Simulation summary

| Crystal | Space group | Case | Theory | Remark | Magnetic moment per atom [μ_B/atom] | measured |
|---|---|---|---|---|---|---|
| MgCrPBr | Pmm2, #25 | +4.5% shear deformation between [010] and [001] | LDA (VWN) | - | 1.0 | - |
| KCoSbO4 | R-3 | - | r2SCAN | - | 0.4 | - |
| NdPd2Si2 | I4/mmm, #139 | (001)-plane biaxial strain: +2.4%, cell clamped out of plane | WC | - | 0.7 | - |
| ZnFe2Al2O7 | C2/c, #15 | - | PBE+U | - | 0.0 | - |
| Cr2ZrCN2 | I4mm, #107 | (001)-plane biaxial strain: -3.6%, cell clamped out of plane | WC | - | 0.7 | - |
| CrTiCN | R3m, #160 | - | AM05 | - | 0.2 | - |
| Ba4CoNbO8 | Cmmm, #65 | - | PBE+U | - | 0.0 | - |
| YFe3 | R-3m | +1.5% uniaxial strain along [0001] | LDA | doubtful: the result may owe much to the strain of another method's geometry | 1.5 | unstrained YFe3 (R-3m): saturation moment per atom = 1.25 μB |
| Cu2SiO4 | I-42m | - | r2SCAN+rVV10 | not the ground state | 0.3 | - |
| RuCoNi2 | F-43m, #216 | constrained to the FeCoNi2 lattice | revPBE | - | 0.9 | - |
| Sr2RuGeO6 | I4/m | on the lattice of Sr2RuSnO6 | PBE | - | 0.2 | - |
| Y2ZnCrO6 | P21/c, #14 | - | r2SCAN | - | 0.2 | - |